Computed values

Task: estimate the PBEsol on HSE06 geometries result for a substitutional ruthenium impurity at the tin site (Ru_Sn) in cassiterite (tin(IV) oxide) (charge 0, spin 1, about D2h symmetry, nucleus: Ru with 6 O at 1.98 to 2.01 Å, part of the defect and with the most spin) (remark: not checked against measurements).
Answer: ¹⁰¹Ru NQCC (eQV_zz/h) 156 MHz

Task: estimate the r²SCAN on HSE06 geometries result for Ru on Ti's site in tetragonal SrTiO3 [I4/mcm] (charge +2, spin 1, about C1 symmetry, nucleus: Ru with 6 O at 1.86 to 1.97 Å, part of the defect and with the most spin) (remark: not checked against measurements; some of the distortion may be the host's own).
Answer: ¹⁰¹Ru NQCC (eQV_zz/h) -69.9 MHz